HfZr3O8 (Pmm2) by PBE (remark: doubtful) -> hole eff. mass (directional harmonic avg.) 1.612 m0